W4Hf9Se in P6_3/mmc, #194 by DFT-r2SCAN -> formation energy -0.27 eV per atom
GaPtY2 in P2_1/m, #11 by DFT-r2SCAN -> formation energy -1.03 eV per atom
Ti2PSe2 in R-3m by r2SCAN+rVV10 -> formation energy -1.30 eV per atom
TiAg2Cs2Te4 in C222, #21 by r2SCAN+rVV10 -> formation energy -0.87 eV per atom
Ti4BaO6 in P4/mmm, #123 by DFT-r2SCAN -> formation energy -3.02 eV per atom
Mo12TaSc7O48 in P1, #1 by DFT-r2SCAN -> formation energy -2.62 eV per atom
Cu16Al32F in Fmmm, no spin by DFT-r2SCAN -> formation energy -0.22 eV per atom
RhIn32S31 in P1, #1 by DFT-r2SCAN -> formation energy -0.66 eV per atom